Task: estimate the r2SCAN meta-GGA result for the (20-1) surface of Nb5TcNi2B6 in Cm (no spin).
Answer: surface energy per unit area 3.19 J/m^2

Task: estimate the r2SCAN+rVV10 result for the (110) surface of magnesium beryllium telluride MgBeTe2 in I-42d.
Answer: surface energy per unit area 0.49 J/m^2

Task: estimate the DFT (PBEsol) result for the (10-12) surface of titanium tungsten nitride TiWN2 in P63/mmc.
Answer: surface energy per unit area 1.76 J/m^2

Task: estimate the r2SCAN meta-GGA result for the (105) surface of lithium vanadium nitride LiVN2 in I-42d.
Answer: surface energy per unit area 1.89 J/m^2

Q: What does r2SCAN+rVV10 give for the (21-31) surface of Zr3W3Sb4Te10 in R3m (remark: may be polar)?
A: The surface energy per unit area is 0.93 J/m^2.

Task: estimate the r2SCAN+U result for the (10-17) surface of thallium nickel indium oxide Tl3Ni4InO14 in R-3m (no spin) (remark: may be polar).
Answer: surface energy per unit area 1.37 J/m^2

Task: estimate the r2SCAN+rVV10 result for the (015) surface of protactinium carbide Pa3C in Immm (remark: perhaps lowered by a distortion).
Answer: surface energy per unit area 1.81 J/m^2

Task: estimate the r2SCAN meta-GGA result for a (10-10)-oriented Tc surface in P63/mmc.
Answer: surface energy per unit area 2.75 J/m^2

Task: estimate the r2SCAN meta-GGA result for a (0001)-oriented Hf4In2Na3N8F surface in P3m1 (remark: may be polar).
Answer: surface energy per unit area 1.09 J/m^2

Task: estimate the r2SCAN meta-GGA result for a (110)-oriented Nd2SbO surface in P4/nmm.
Answer: surface energy per unit area 0.88 J/m^2

Task: estimate the r2SCAN+rVV10 result for the (11-20) surface of zinc molybdenum nitride ZnMoN2 in P63mc.
Answer: surface energy per unit area 2.82 J/m^2

Task: estimate the r2SCAN+rVV10 result for the (10-17) surface of thallium thulium telluride TlTmTe2 in R-3m.
Answer: surface energy per unit area 0.44 J/m^2

Q: What does r2SCAN meta-GGA give for the (10-10) surface of strontium indium gallium arsenide Sr3In4Ga2As6 in P63mc?
A: The surface energy per unit area is 0.64 J/m^2.

Q: What does r2SCAN+rVV10 give for a (101)-oriented NbTlI3Br2Cl surface in P1 (remark: may be polar)?
A: The surface energy per unit area is 0.18 J/m^2.

Q: What does r2SCAN meta-GGA give for the (110) surface of Ni2BeSi in Fm-3m (no spin)?
A: The surface energy per unit area is 1.76 J/m^2.

Task: estimate the r2SCAN meta-GGA result for a (001)-oriented Ag2BaGeS4 surface in I-42m (remark: may be polar).
Answer: surface energy per unit area 0.73 J/m^2